| compound | system | functional | remark | result |
|---|---|---|---|---|
| wet-etch reaction in which NH2O⁻(aq) breaks the Si-Si bond of silicon native oxide modeled as a SiH(OSiH3)2-SiH3 cluster | 3 added explicit waters, c(etchant) = 1 mol/L, along the associative path | PBE0-D3(BJ)/SMD//B3LYP-D4 | this method missed its lab check; in ωB97M-V/SMD it lies below a neighboring minimum, so is no barrier from that side | activation free energy ΔG‡ from the isolated reactants to TS1 at 25 °C (H transfer with formation of the Si-O bond) 29.6 kJ/mol |
| wet etching of the Si-O bond of SiF3-OAl(OH)3⁻ by OH⁻ (cluster model of a silicate of Al) | 3 added explicit waters, c(etchant) = 1 mol/L, along the associative path | LC-ωPBE-D3(BJ)/SMD//B3LYP-D4 | this method missed its lab check; in ωB97M-V/SMD it lies below a neighboring minimum, so is no barrier from that side; continuum solvation is poor at so high a charge; includes the metal's uptake of water; the metal may hold too few waters; forms with a further bridge, which can be much lower, were left out | Gibbs free energy change at 25 °C from the separated reactants to transition state 1 (Si-O bond-forming step) 43.3 kJ/mol; G(TS2, 2 H transfers) − G(separated reactants) at 25 °C 35.5 kJ/mol; ΔG‡ of TS5 measured from the separated reactants (H-transfer step, 25 °C) 8.2 kJ/mol |
| oxidation in aqueous solution of the Si-Si bond in Si(OH)F-Si on an edge of a ten-silicon-atom cage capped with H, mimicking a (100) face, by CH3C(O)OOH together with HF | 3 extra explicit H2O, preassociated etchant at 1 mol/L, multistep oxidation | ωB97M-V/C-PCM//B3LYP-D4 | this method missed its lab check; in ωB97M-V/SMD it lies below a neighboring minimum, so is no barrier from that side | activation free energy ΔG‡ from the isolated reactants to TS1 at 25 °C (H transfer with formation of the Si-O bond) 52.5 kJ/mol; relative Gibbs energy of TS2 (hydrogen transfer, 25 °C, separated reactants as zero) 47.8 kJ/mol |
| aqueous oxidation of the Si-Si bond of SiF3-SiH2PH2 (a cluster model of phosphorus-doped silicon) by HO2⁻ | 3 more waters included explicitly, 1 mol dm⁻³ etchant, oxidation proceeds stepwise | LC-ωPBE-D3(BJ)/SMD//B3LYP-D4 | this method missed its lab check; no saddle was found, so a constrained structure stands in for it | Gibbs free energy change at 25 °C from the separated reactants to transition state 1 (Si-O bond-forming step) 19.1 kJ/mol |
| aqueous cleavage of the Ga-O bond of [Ga(OH)3-OSi(OH)3]⁻ (a cluster model of a silicate of Ga) by H2O2 (keeping its O-O bond) | extra explicit waters: 3, etchant: 1 M, path: new group binds to the metal first | LC-ωPBE-D3(BJ)/SMD//B3LYP-D4 | this method missed its lab check; includes the metal's uptake of water; the metal may hold too few waters; forms with a further bridge, which can be much lower, were left out | activation free energy ΔG‡ from the isolated reactants to TS1 at 25 °C (H transfer with formation of the Ga-O bond) 48.4 kJ/mol |
| Ge-Ge bond oxidation of Ge(GeH3)2(OH)-GeH3 (germanium cluster model) by peracetic acid with HF in aqueous solution | 3 extra explicit H2O, preassociated etchant at 1 mol/L, multistep oxidation | ωB97M-V/C-PCM//B3LYP-D4 | this method missed its lab check; no saddle was found, so a constrained structure stands in for it | activation free energy ΔG‡ from the isolated reactants to TS1 at 25 °C (H transfer with formation of the Ge-O bond) 72.6 kJ/mol |
| aqueous Al-N scission with H2PO4⁻ as the etching species (Al(OH)2(H2O)-NHAl(OH)2(H2O) cluster for AlN) | extra explicit waters: 3, etchant: 1 M, path: new group binds to the metal first | ωB97M-V/C-PCM//B3LYP-D4 | this method missed its lab check; includes the metal's uptake of water; the metal may hold too few waters; forms with a further bridge, which can be much lower, were left out | Gibbs free energy change at 25 °C from the separated reactants to transition state 1 (Al-O bond-forming step) -12.2 kJ/mol |
| aqueous Si-N scission with HF2⁻ as the etching species (SiF3-NHCH3 cluster for SiCN) | 3 added explicit waters, c(etchant) = 1 mol/L, along the associative path | LC-ωPBE-D3(BJ)/SMD//B3LYP-D4 | this method missed its lab check; no saddle was found, so a constrained structure stands in for it; in ωB97M-V/SMD it lies below a neighboring minimum, so is no barrier from that side | Gibbs free energy change at 25 °C from the separated reactants to transition state 1 (Si-F bond-forming step) 28.0 kJ/mol |